DFT results

According to r²SCAN molecular dynamics, the recoil ejection of Mg from the surface of MgO(100) after 5.7 per nm² O-to-2 F replacements on the bare surface (kick along the outward normal to the Mg atom, which has 1 Mg-O and 4 Mg-F bonds to the surface and lies 0.16 Å below the highest atom, 1.41 nm² cell at 0 K, one trajectory after a recoil of 13.44 eV) has a force pulling the Mg atom back toward the surface at 53.37 fs of 1.35 eV/Å, a force pulling the Mg atom back toward the surface at 68.48 fs of 0.73 eV/Å and a force pulling the Mg atom back toward the surface at 82.92 fs of 0.37 eV/Å.